| Compound | Space group | Method | Remark | E_f [eV per atom] |
|---|---|---|---|---|
| terbium neodymium nickel carbide (TbNdNi2C8) | I4/mmm | PBE | - | 0.81 |
| gallium cadmium tin oxide (Ga2Cd3SnO8) | Cm | r2SCAN | - | -1.52 |
| hafnium telluride (HfTe2) | P-3m1 | PBE+D3(BJ) | - | -0.82 |
| InAlSb2 | P3m1 | SCAN | doubtful: it includes the strain energy of another functional's geometry | -0.17 |
| tungsten phosphide (W2P) | I41/amd | PBE | - | 0.45 |
| InSbO2Te2 | Cmmm | MACE-MPA-0 (machine-learned potential) | - | -0.74 |
| Li-Cd compound LiCd | Pm-3m | PBE+D3(BJ) | doubtful: it includes the strain energy of another functional's geometry | -0.29 |
| beryllium zinc sulfide (BeZn3S4) | P3m1 | SCAN | doubtful: it includes the strain energy of another functional's geometry | -1.02 |
| PdTeSe | P3m1 | optB88-vdW | - | -0.26 |
| Mo2SSe3 | P-6m2 | PBE+D3(BJ) | - | -0.75 |
| SnReS2Te2 | P-6m2 | PBE+D3(BJ) | - | -0.09 |
| hafnium tantalum niobium carbide (Hf2Ta2NbC5) | R-3m | SevenNet-l3i5 (machine-learned potential) | - | -0.79 |
| ScSb3Se2Te4 | R3m | SevenNet-0+D3(BJ) (machine-learned potential) | - | -0.51 |
| KYCdN2 | P-4m2 | TPSS | doubtful: it includes the strain energy of another functional's geometry | -0.33 |
| Ta2TiC2Si | I4mm | r2SCAN | doubtful: it includes the strain energy of another functional's geometry | -0.49 |
| Al2AsSb | P3m1 | r2SCAN | doubtful: it includes the strain energy of another functional's geometry | -0.39 |